{"formula": "Mn₄Co₃", "sg": "R3̄, no. 148", "xc": "r2SCAN", "rms Fermi velocity [10⁵ m/s]": 2.44, "ωp (E ∥ a) [eV]": 2.62, "b-axis plasma frequency [eV]": 2.62, "unscreened plasma frequency along c [eV]": 3.08}
{"formula": "Fe3Ir13", "sg": "Im-3m", "xc": "r2SCAN", "rms Fermi velocity [10⁵ m/s]": 3.72, "ωp (E ∥ a) [eV]": 4.54, "b-axis plasma frequency [eV]": 4.54, "unscreened plasma frequency along c [eV]": 4.54}
{"formula": "MnFeAl4", "sg": "P4/mmm", "xc": "r2SCAN", "rms Fermi velocity [10⁵ m/s]": 3.94, "ωp (E ∥ a) [eV]": 3.12, "b-axis plasma frequency [eV]": 3.12, "unscreened plasma frequency along c [eV]": 0.50}
{"formula": "Ni₂TiIn", "sg": "Fm3̄m, no. 225", "xc": "r2SCAN", "rms Fermi velocity [10⁵ m/s]": 3.09, "ωp (E ∥ a) [eV]": 3.96, "b-axis plasma frequency [eV]": 3.96, "unscreened plasma frequency along c [eV]": 3.96}
{"formula": "aluminium", "sg": "Fm3̄m, no. 225", "xc": "r2SCAN", "rms Fermi velocity [10⁵ m/s]": 15.71, "ωp (E ∥ a) [eV]": 12.33, "b-axis plasma frequency [eV]": 12.33, "unscreened plasma frequency along c [eV]": 12.33}
{"formula": "Heusler Rh₂MnSn", "xc": "r2SCAN", "rms Fermi velocity [10⁵ m/s]": 6.87, "ωp (E ∥ a) [eV]": 4.84, "b-axis plasma frequency [eV]": 4.84, "unscreened plasma frequency along c [eV]": 4.84}
{"formula": "Ba₂Ag₅Al₅", "sg": "Amm2, no. 38", "xc": "r2SCAN", "rms Fermi velocity [10⁵ m/s]": 4.20, "ωp (E ∥ a) [eV]": 2.69, "b-axis plasma frequency [eV]": 2.63, "unscreened plasma frequency along c [eV]": 2.80}
{"formula": "W₂CuAl₅", "sg": "P4/mmm, no. 123", "xc": "r2SCAN", "rms Fermi velocity [10⁵ m/s]": 5.07, "ωp (E ∥ a) [eV]": 1.80, "b-axis plasma frequency [eV]": 1.80, "unscreened plasma frequency along c [eV]": 2.50}